formula  case  method  remark  core-level C 1s binding-energy shift (relative to C bonded to 3 C and La in gaseous La(iPrCp)3) [eV]
α-cristobalite SiO2(101) slab with single (Q3) silanols at a coverage of 4.9 nm⁻²  C atom (bonded to 3 C and La; one of 3 alike) of intact adsorbed La(iPrCp)3, coverage 0.61 per nm²  HSE06 ΔSCF on r2SCAN+rVV10 geometries  not checked against measurements; less sure, as electrons probably drifted into a level that the hole pulls down  -0.37